## α-cristobalite SiO₂(101) surface with 4.9 single silanol groups per nm², band of the O-H stretch of OH bonded to Si (mixed with the O-H stretch of weakly hydrogen-bonded OH bonded to Si; one mode per cell) at the reacting site after the step O-SiMe3* + AlMe3 → O-AlMe2* + SiMe4 (earlier: SiMe3(NMe2) binds at O-H and loses NMe2 as HNMe2), simulation cell of 1.6 nm²
GGA-PBEsol results
remark: not checked against measurements; the product may have lower forms; rough, from few k-points
infrared intensity (per cell, summed over both in-plane directions): 86 km/mol

## pristine β-Si₃N₄(0001), band of the C-C stretch of CH3 bonded to C (mixed with the N-C stretch of CH2 bonded to C and N; the 3rd highest in wavenumber of 3 such; one mode per cell) at the reacting site after the step Hf(NEtMe)4 → Hf(NEtMe)3* + NEtMe*, simulation cell of 1.5 nm²
GGA-PBEsol results
remark: not checked against measurements; the product may have lower forms
infrared intensity (per cell, field normal to the surface): 7.7 km/mol

## clean Si(001)-(2×1) surface, band of the Si-H stretch of SiH bonded to three Si (one mode per cell) at the reacting site after the step SiH3Cl(g) → SiH2Cl* + H* (at neighbouring atoms of two dimers in one row (bare Si and bare Ge)), simulation cell of 2.4 nm²
rev-vdW-DF2 results
remark: not checked against measurements; the product may have lower forms
infrared intensity (per cell, field normal to the surface): 11 km/mol